Computed values

| crystal | symmetry | case | functional | remark | γ_surf [J/m²] |
|---|---|---|---|---|---|
| hexagonal perovskite RbCoCl3 | P63/mmc | (11-20) surface, 6.9 Å film | r2SCAN | - | 0.2 |
| HgSb2 | No. 141 | (110) face, 8.2 Å film | LDA | doubtful: it includes the strain energy of another functional's geometry | 0.5 |
| ordered Ba0.5Sr1.5Zn | No. 99 | (110) face, 8.3 Å film | PBEsol | - | 0.5 |
| ordered In0.5Ga1.5NAs | No. 156 | (11-20) face, 5.4 Å film | HSE06 | doubtful: it includes the strain energy of another functional's geometry | 0.1 |
| CuIn | I4/m | (100) surface, 9.4 Å film | r2SCAN | - | 0.9 |
| CoNb2Si2 | No. 12 | (010) face, 3.7 Å film | PBEsol | - | 2.8 |
| BaMg2Bi2 | I4/mmm | (101) surface, 4.4 Å film | HSE06 | - | 0.4 |
| PdNb8 | No. 69 | (001) face, 13.7 Å film | PBEsol | - | 2.7 |
| NiZr2AsP | No. 194 | (11-20) face, 3.8 Å film | PET-OMat-S (machine-learned potential) | - | 1.5 |
| TiSc4O4Se4 | No. 12 | (110) face, 10.1 Å film | MACE-MPA-0 (machine-learned potential) | - | 0.6 |
| La2NTe | No. 129 | (001) face, 9.3 Å film | PBEsol | - | 0.4 |
| Pd7V5 | No. 12 | (100) face, 12.2 Å film | PBEsol | - | 2.4 |
| RhRu5 | No. 155 | (10-10) face, 4.0 Å film | r2SCAN+D3(BJ) | doubtful: it includes the strain energy of another functional's geometry | 3.7 |
| BiCdBaF | No. 129 | (100) face, 6.9 Å film | r2SCAN | - | 0.5 |
| Au2RbPSe4 | No. 23 | (010) face, 12.0 Å film | HISS | doubtful: it includes the strain energy of another functional's geometry | 0.1 |
| WP2 | C2/m | (110) surface, 8.7 Å film | SCAN+rVV10 | doubtful: it includes the strain energy of another functional's geometry | 1.6 |